First-principles data

a free-standing (001) film of 6 cation layers cut from monoclinic (P21/c) Hf0.5Zr0.5O2, Hf and Zr in alternate planes, 2×1 cell, bare, doped with 1 Ce for Hf per 53 Å² cell, dopants in the second cation layer at the face with the lower vacuum level before doping by r2SCAN+rVV10 (remark: not checked against measurements) -> mean effective co-ordination number of cerium 6.3, avg. bond length (Ce) 2.251 Å, average q_Bader(Ce) 2.40 e, mean Δ(bond vector) far from dopants 0.02 Å